Computed values

Si(111) covered by 1 ML Br (one per top Si atom), etch step (*Si)2SiBr2 → the surface without it + SiBr2(g) (SiBr2 leaving; once the site has reacted with 1 HBr), surface unit cell of 1.15 nm² by HSE06-D3(BJ)//r²SCAN+rVV10 (remark: r2SCAN+rVV10 missed its lab check on barriers; includes the strain of a crowded layer; other bonds change too) => activation barrier 1.09 eV, reverse barrier (from the adsorbed products) 0.41 eV, overall barrier (largest rise from any state to a later one, desorption included) 1.33 eV
hydroxylated monoclinic HfO2(-111), with 2.3 terminal OH and 2.3 bridging OH per nm², etch step HCl(g) → Cl (on 1 Hf) + H (on 1 O) (HCl splitting its H-Cl bond, starting over Hf and O), 1.31 nm² cell by r²SCAN+rVV10 (remark: not checked against measurements; no saddle was found; the barrier from the intact adsorbed state is unknown) => activation barrier (from the start of the path) 0.00 eV
TiN(111) surface with a full O monolayer at bulk-continuation N sites, one in three O present as O-H, reaction O-H* + AlMe3 → O-AlMe2* + CH4 (AlMe3 = trimethylaluminium), 0.93 nm² surface unit cell by optB88-vdW//r²SCAN+rVV10 (remark: r2SCAN+rVV10 missed its lab check on barriers) => activation barrier (from the adsorbed state) 0.20 eV, transition-state energy (relative to the separated reactants) -1.41 eV
a-Si3N4 with 4.3 NH2/nm² and 4.3 NH/nm², reaction NH2* + PhSH → SPh* + NH3 (PhSH = benzenethiol), 1.16 nm² surface unit cell by rev-vdW-DF2//r²SCAN+rVV10 (remark: r2SCAN+rVV10 missed its lab check on barriers; a lower path may exist; its edge-sharing tetrahedra may be unusually reactive; one patch of a glass that a learned potential made; the slab has a lower form) => activation barrier (from the adsorbed state) 0.89 eV, transition-state energy (relative to the separated reactants) 0.13 eV
fluorine-terminated (0001) surface of α-quartz SiO2 (9.7 F atoms per nm²), etch step (*O)2SiF2 + HF(g) → (*O)SiF3 + *OH (HF breaking the Si-O back bond), 1.44 nm² supercell by HSE06-D3(BJ)//r²SCAN+rVV10 (remark: r2SCAN+rVV10 missed its lab check on barriers) => activation barrier (from the adsorbed state) 1.23 eV, transition-state energy (relative to the separated reactants) 1.00 eV, reverse barrier 0.97 eV
4H-SiC(0001) slab with one OH adsorbed on each top-layer Si atom, etch step (*C)3Si(OH) + HF(g) + H2O(g) → (*C)3SiF + H2O(g) + H2O(g) (HF replacing OH, with H2O as the proton's relay), 0.98 nm² supercell by HSE06-D3(BJ)//r²SCAN+rVV10 with a CCSD(T) cluster correction (remark: r2SCAN+rVV10 missed its lab check on barriers; on the hexagonally stacked one of this polytype's two terraces) => activation barrier (from the adsorbed state) 1.70 eV, transition-state energy (relative to the separated reactants) 0.83 eV, reverse barrier (from the adsorbed products) 1.93 eV
clean (001) surface of silicon with 2×1 periodicity, reaction SnCl2(g) → SnCl2* (addition to dangling bonds; the Sn atom bridges the two sites) at neighbouring atoms of two dimers in one row (bare Ge and bare Ge), surface cell area 2.36 nm² by rev-vdW-DF2//r²SCAN+rVV10 (remark: r2SCAN+rVV10 missed its lab check on barriers; a lower path may exist; other bonds change too; the saddle covers only part of the step; the saddle may be that of another motion) => activation barrier (from the adsorbed state) 0.08 eV, transition-state energy (relative to the separated reactants) -2.04 eV
HfSiO4 glass, reaction Si-O + H2 → Si-H + H-O of one molecule with one Si-O bond, at the bond with the lowest-energy activated complex found by PBE0-D3(BJ) on r²SCAN+rVV10 geometries (remark: barely checked against measurements; a learned potential made the glass; probably about 0.2 eV too low, to judge by coupled cluster on molecules; the search is unsure in glasses with a metal; the attacked bond doesn't fully break) => activation barrier (from the molecule's lowest state beside the bond) 1.27 eV